Relaxed structures from a DFT study of interstitial C near the interface of nitrided SiO2 on 4H-SiC(11-20)

They can include metastable forms and reference structures, such as a clean host or a free molecule. Learned potentials proposed many of the starting structures, and made any amorphous part.

A periodic cell (C137H8N24O120Si214, charge -2), relaxed in HSE06:
503
Lattice="10.6618 10.0772 0 -10.6618 10.0772 0 0.2082 1.0451 27.3764" pbc="T T T"
Si 4.468 5.368 0.509
Si 0.947 2.891 0.645
Si -8.056 10.226 0.635
Si 2.635 10.203 0.638
C -7.967 12.137 0.583
C 2.721 12.218 0.587
Si -0.726 5.406 0.711
Si -4.464 7.829 0.741
C -4.365 9.694 0.729
C 6.327 9.799 0.745
Si 8.012 10.535 0.73
Si 0.949 12.966 0.66
Si -0.732 15.476 0.68
Si 0.88 7.865 0.756
Si 6.271 7.934 0.778
Si -2.659 10.499 0.756
Si -4.422 12.948 0.766
Si 6.272 12.955 0.82
N -4.502 14.689 0.81
Si 4.585 15.375 0.813
Si 0.921 17.916 0.797
N -4.455 4.63 0.935
N 0.846 4.647 0.87
N -6.037 7.05 0.932
N -0.707 7.146 0.95
C 4.633 7.228 0.948
N -9.68 9.594 0.88
N 0.974 9.629 0.893
N -2.83 12.239 0.935
N 7.874 12.282 0.923
N 0.858 14.734 0.871
N -0.659 17.22 0.927
C 0.036 2.145 2.149
C 3.552 4.669 2.131
C -7.052 9.656 2.15
C -1.77 14.769 2.108
Si -3.575 15.39 2.119
Si 0.064 0.255 2.19
Si -1.749 2.808 2.2
C -1.739 4.692 2.159
Si -3.505 5.306 2.232
Si 1.817 5.311 2.182
C -3.474 7.189 2.191
C 1.833 7.197 2.231
C 7.222 7.204 2.208
Si -7.02 7.76 2.229
Si -1.703 7.818 2.219
C -1.718 9.721 2.192
C 8.957 9.73 2.163
C 3.577 9.758 2.233
Si 0.062 10.337 2.196
Si -5.301 10.364 2.21
Si 5.352 10.378 2.23
C -5.338 12.243 2.249
C 0.023 12.23 2.157
Si 3.567 12.834 2.222
Si -7.1 12.859 2.176
Si -1.773 12.88 2.181
C 3.567 14.737 2.246
Si 1.8 15.363 2.216
C 1.871 17.241 2.241
Si -1.687 17.896 2.203
Si 3.604 7.856 2.278
C 5.341 12.262 2.279
Si 0.915 2.781 3.722
C 0.924 4.673 3.749
Si -0.845 5.311 3.74
Si 4.461 5.311 3.676
Si 6.281 7.82 3.741
C -4.392 9.712 3.745
Si -7.951 10.319 3.715
Si 8.054 10.348 3.737
Si -2.61 10.352 3.747
C -7.976 12.217 3.724
Si -4.415 12.878 3.748
Si 0.895 12.858 3.736
C -4.408 14.768 3.723
Si -0.873 15.385 3.709
C -4.39 4.683 3.788
C -6.154 7.189 3.789
C -0.849 7.209 3.784
C 4.504 7.208 3.803
Si -4.378 7.82 3.751
Si 0.94 7.823 3.757
C -9.729 9.705 3.756
C 0.918 9.72 3.775
C 6.275 9.718 3.752
Si 2.692 10.351 3.755
C 2.669 12.244 3.764
C -2.62 12.254 3.762
C 8.053 12.251 3.767
Si 6.261 12.869 3.784
C 0.907 14.748 3.759
Si 4.481 15.369 3.779
C -0.83 17.285 3.767
Si 0.952 17.889 3.766
Si 0.05 0.262 5.285
C 0.041 2.155 5.28
Si -1.731 2.783 5.295
C -1.733 4.672 5.289
C 3.594 4.668 5.259
Si -3.506 5.306 5.304
Si 1.82 5.298 5.272
C -3.498 7.2 5.296
C 1.829 7.196 5.297
C 7.164 7.201 5.288
Si -7.052 7.818 5.299
Si -1.726 7.825 5.302
Si 3.609 7.822 5.303
C -7.058 9.707 5.274
C -1.736 9.713 5.297
C 3.598 9.716 5.298
C 8.936 9.71 5.284
Si -5.281 10.343 5.275
Si 0.04 10.342 5.297
Si 5.378 10.338 5.283
C -5.294 12.236 5.288
C 0.028 12.236 5.292
C 5.365 12.235 5.308
Si -7.074 12.858 5.259
Si -1.745 12.864 5.289
Si 3.583 12.857 5.291
C 3.588 14.744 5.309
C -1.747 14.753 5.267
Si -3.526 15.386 5.257
Si 1.808 15.372 5.287
C 1.835 17.268 5.301
Si -1.725 17.898 5.287
Si 0.932 2.779 6.811
C -4.399 4.67 6.84
C 0.934 4.667 6.823
Si -0.838 5.301 6.818
Si 4.482 5.298 6.797
C -6.165 7.194 6.839
C -0.834 7.195 6.835
C 4.494 7.194 6.843
Si -4.392 7.822 6.819
Si 0.942 7.817 6.821
Si 6.269 7.817 6.813
C -9.724 9.706 6.831
C -4.398 9.709 6.82
C 0.934 9.708 6.842
C 6.268 9.707 6.823
Si -7.95 10.34 6.811
Si -2.622 10.343 6.823
Si 2.709 10.338 6.829
Si 8.043 10.338 6.817
C -7.955 12.232 6.817
C -2.631 12.237 6.834
C 2.7 12.233 6.837
C 8.037 12.233 6.836
Si -4.407 12.862 6.813
Si 0.924 12.855 6.82
Si 6.259 12.858 6.829
C -4.402 14.749 6.812
C 0.924 14.743 6.827
Si -0.85 15.378 6.804
Si 4.486 15.376 6.831
C -0.834 17.272 6.825
Si 0.94 17.894 6.821
C 3.598 4.666 8.349
Si 1.823 5.296 8.349
C 7.164 7.192 8.348
Si -5.285 10.34 8.345
Si 5.378 10.336 8.35
Si -3.511 15.377 8.341
C 0.043 2.151 8.357
Si -1.733 2.775 8.365
C -1.731 4.664 8.362
Si -3.504 5.3 8.36
C -3.497 7.193 8.352
C 1.833 7.191 8.356
Si -7.055 7.818 8.362
Si -1.722 7.816 8.357
Si 3.608 7.815 8.366
C -7.062 9.708 8.359
C -1.728 9.705 8.364
C 3.601 9.706 8.372
C 8.937 9.704 8.359
Si 0.047 10.334 8.373
C -5.293 12.233 8.351
C 0.038 12.228 8.364
C 5.369 12.231 8.363
Si -7.068 12.856 8.353
Si -1.738 12.854 8.362
Si 3.593 12.854 8.367
C -1.736 14.742 8.352
C 3.595 14.743 8.367
Si 1.818 15.373 8.353
C 1.833 17.268 8.354
Si -1.724 17.891 8.35
Si 0.05 20.412 8.366
Si 0.925 2.769 9.893
C -4.396 4.666 9.898
C 0.933 4.658 9.891
Si -0.843 5.289 9.893
Si 4.491 5.296 9.879
C -6.156 7.193 9.9
C -0.826 7.185 9.889
C 4.506 7.192 9.904
Si -4.38 7.816 9.878
Si 0.951 7.809 9.885
Si 6.281 7.814 9.877
C -9.721 9.699 9.918
C -4.391 9.704 9.877
C 0.94 9.699 9.925
C 6.273 9.703 9.88
Si -7.946 10.332 9.899
Si -2.614 10.334 9.894
Si 2.716 10.33 9.909
Si 8.049 10.332 9.893
C -7.958 12.228 9.906
C -2.629 12.228 9.906
C 2.702 12.226 9.916
C 8.035 12.227 9.909
Si 0.923 12.845 9.897
Si -4.405 12.856 9.878
Si 6.258 12.854 9.887
C -4.397 14.744 9.886
C 0.929 14.734 9.891
Si -0.847 15.367 9.886
Si 4.492 15.373 9.89
C -0.827 17.262 9.883
Si 0.95 17.886 9.882
C 0.036 2.14 11.432
C -1.743 4.652 11.441
C 3.614 4.668 11.422
Si -3.515 5.297 11.428
Si 1.829 5.279 11.415
C -3.485 7.194 11.407
C 1.848 7.186 11.407
C 7.177 7.193 11.406
Si -7.034 7.811 11.436
Si -1.699 7.811 11.416
Si 3.629 7.809 11.441
C -7.055 9.709 11.445
C -1.726 9.703 11.436
C 8.937 9.702 11.435
Si -5.269 10.336 11.401
Si 5.394 10.334 11.406
C -5.288 12.237 11.411
C 0.034 12.217 11.434
C 5.375 12.236 11.42
Si -7.076 12.854 11.443
C -1.744 14.729 11.435
C 3.613 14.745 11.428
Si -3.517 15.375 11.42
Si 1.828 15.356 11.415
C 1.848 17.263 11.402
Si -1.699 17.887 11.413
Si -1.748 2.757 11.454
C 3.608 9.707 11.454
Si 0.051 10.32 11.47
Si -1.749 12.835 11.45
Si 3.586 12.853 11.451
Si 0.052 20.397 11.464
Si -0.821 5.293 12.946
C -0.772 7.18 12.945
C -4.37 9.702 12.939
C 6.294 9.7 12.943
Si -0.819 15.369 12.94
C -0.771 17.255 12.942
Si 0.885 2.728 12.994
C 0.926 4.633 12.962
Si 4.477 5.297 12.979
C -6.107 7.181 12.997
C 4.555 7.18 13.005
Si -4.342 7.806 12.958
Si 0.997 7.798 12.958
Si 6.321 7.804 12.959
Si -7.958 10.346 12.988
Si -2.593 10.308 12.998
Si 2.705 10.345 12.996
Si 8.071 10.305 12.999
C -8.001 12.23 13.027
C -2.649 12.212 13.027
C 2.66 12.23 13.033
C 8.014 12.211 13.032
Si 0.884 12.806 12.996
Si -4.417 12.857 12.959
Si 6.245 12.855 12.969
C -4.399 14.747 13
C 0.928 14.71 12.96
C 6.263 14.746 13.006
Si 4.478 15.374 12.981
Si 0.997 17.874 12.953
C 0.949 9.687 13.071
C 0.95 19.763 13.063
N 2.016 7.112 14.22
N -5.444 12.226 14.233
N 5.217 12.224 14.246
N 2.017 17.19 14.215
N -0.092 2.007 14.307
N 3.487 4.632 14.294
N -3.337 7.145 14.256
N -1.652 9.585 14.334
N 9.014 9.58 14.335
N -0.094 12.088 14.306
N 3.49 14.709 14.296
N -3.334 17.219 14.255
Si -3.422 5.388 14.449
Si 1.88 5.38 14.389
Si -1.725 7.823 14.417
Si -5.318 10.466 14.351
Si 5.348 10.462 14.359
Si -3.417 15.462 14.443
Si 1.884 15.456 14.385
Si -1.722 17.893 14.418
Si -1.67 2.773 14.52
C -1.664 4.677 14.536
Si -7.072 7.828 14.453
Si 3.59 7.826 14.465
C -7.013 9.694 14.464
C 3.651 9.693 14.472
Si -1.673 12.85 14.515
Si -7.021 12.958 14.452
Si 3.637 12.958 14.458
C -1.661 14.751 14.528
Si -0.061 20.409 14.545
Si -0.065 10.338 14.552
H -7.522 10.047 15.369
H 3.144 10.046 15.379
O -4.321 10.133 15.567
O 6.353 10.117 15.566
O 0.918 5.168 15.708
O -1.022 7.118 15.727
O 0.928 15.239 15.704
O -1.021 17.18 15.729
O -4.206 4.938 15.789
H -2.249 12.36 15.785
H 8.419 12.359 15.791
O -4.192 15.006 15.786
Si -0.68 5.512 15.904
O -6.477 7.315 15.875
O 4.175 7.317 15.892
Si -0.672 15.574 15.899
O -7.498 12.599 15.985
O 3.134 12.606 15.985
O 0.444 9.922 16.071
O 0.458 19.972 16.057
O 4.174 4.664 17.119
Si -4.267 9.999 17.144
Si 6.412 9.992 17.146
O 4.158 14.73 17.132
Si -4.908 15.114 17.21
Si 5.736 15.111 17.213
O -1.097 5.082 17.407
Si -6.028 7.583 17.398
Si 4.643 7.582 17.412
Si -7.298 13.378 17.41
Si 3.354 13.359 17.421
O -1.068 15.111 17.397
O -5.533 9.107 17.588
O 5.143 9.106 17.59
O -2.907 9.281 17.562
O 7.768 9.278 17.583
O -4.835 6.549 17.748
O 5.849 6.554 17.738
Si 0.545 9.945 17.706
Si 0.545 20.037 17.692
O -4.223 11.464 17.769
O 6.473 11.465 17.751
O 0.398 1.431 18.09
O 1.935 3.539 18.091
O 1.957 9.372 18.238
O 0.431 11.475 18.176
O 1.955 13.576 18.165
O -4.229 14.06 18.219
O 6.425 14.058 18.215
O -8.697 9.432 18.262
O 3.415 17.402 18.418
O 3.446 7.309 18.454
O -0.589 9.107 18.515
O 4.273 12.523 18.464
O -6.401 12.564 18.494
O -0.573 19.204 18.525
Si -4.793 12.628 18.703
Si 5.874 12.615 18.684
Si 0.953 2.629 19.001
Si -0.759 5.015 18.987
Si -2.134 9.233 18.973
Si 8.543 9.247 18.995
Si -0.727 15.062 18.977
Si 0.985 12.668 19.097
O 0.468 6.015 19.336
Si -7.898 8.493 19.321
Si 2.767 8.484 19.333
O 0.501 16.069 19.314
O -0.328 3.518 19.407
O -0.303 13.577 19.447
O -2.747 7.976 19.773
O -2.728 18.067 19.799
O -2.009 5.468 19.917
O -2.398 10.539 19.892
O 8.294 10.564 19.908
O -1.988 15.546 19.87
O -6.678 9.259 20.043
O 3.964 9.314 20.013
O -4.297 12.397 20.204
O 6.345 12.389 20.189
O -8.88 12.165 20.268
O 1.781 12.133 20.392
O 1.814 7.884 20.494
O 1.819 17.964 20.48
Si 0.714 16.827 20.735
Si -2.197 6.844 20.775
Si 0.691 6.767 20.761
Si -2.171 16.9 20.759
Si -3.416 11.249 20.938
Si 7.241 11.263 20.934
O -0.734 7.391 21.225
O -0.706 17.449 21.2
O -4.509 10.148 21.432
O 6.192 10.125 21.415
Si -6.084 9.745 21.463
Si 4.617 9.692 21.45
Si -8.353 11.823 21.744
O -6.944 11.055 21.806
O 1.055 5.697 21.918
O 3.792 11.01 21.861
Si 2.388 11.792 21.857
O 1.102 15.778 21.901
O -3.167 6.625 22.035
O -3.101 16.621 22.028
O -2.499 11.95 22.066
O 8.103 12.043 22.059
O 4.456 8.399 22.371
O -6.317 8.561 22.53
O -9.516 10.941 22.453
O -8.065 13.149 22.617
O -0.859 14.12 22.588
O -0.907 4.065 22.692
O 1.288 10.932 22.661
O 2.726 13.149 22.68
O -3.521 14.168 22.88
O 7.058 14.295 22.898
Si -2.297 3.252 23.019
Si -2.187 13.249 22.998
Si 0.245 5.123 23.205
Si 0.25 15.188 23.157
Si -3.753 15.734 23.24
Si -3.788 5.783 23.291
O 5.365 6.11 23.386
O -5.318 6.31 23.558
Si 4.809 7.62 23.761
Si -5.706 7.88 23.861
O -0.453 6.304 24.019
O -0.472 16.365 23.962
O -4.273 8.553 24.106
Si -9.716 10.773 24.054
Si 2.309 3.29 24.198
Si 2.381 13.435 24.238
O 1.289 14.61 24.229
O 1.317 4.545 24.256
O 6.122 8.382 24.318
Si 1.257 10.725 24.293
O 10.062 10.612 24.409
O -8.782 9.566 24.542
O -1.86 12.743 24.499
O 8.549 12.786 24.531
O -2.951 15.906 24.644
O -2.948 5.941 24.668
O 3.575 7.666 24.741
O 2.274 9.621 24.733
O -0.311 10.566 24.665
O -9.178 12.107 24.779
O 7.494 10.437 24.91
O 1.711 12.156 24.93
O -1.905 18.241 24.869
O -1.772 8.202 25.049
O -2.965 10.488 24.996
Si -1.546 6.615 25.144
O -6.676 8.224 25.124
O -7.025 13.487 25.079
O 3.662 13.851 25.112
Si -1.589 16.677 25.072
Si -3.194 8.923 25.223
Si 7.338 8.859 25.216
Si -1.602 11.324 25.232
Si 8.816 11.321 25.152
Si -7.834 9.163 25.787
Si 3.068 8.745 26.003
O -1.15 6.105 26.619
O -7.303 10.479 26.634
Si -6.601 13.843 26.605
O -1.116 16.245 26.559
O 1.615 8.346 26.733
O -3.731 8.426 26.655
O 9.086 11.374 26.736
Si 4.052 14.081 26.659
H 0.401 3.62 26.796
O 4.083 5.338 26.762
O 7.156 8.499 26.761
O 3.433 10.327 26.819
O -1.488 11.414 26.831
H 0.408 13.709 26.805
O 1.873 18.441 26.818
O -5.039 13.37 26.853
O 5.608 13.581 26.87
O 4.117 15.713 26.881
N 4.218 7.862 27.055
H -4.688 11.086 27.213
H 5.972 11.127 27.225
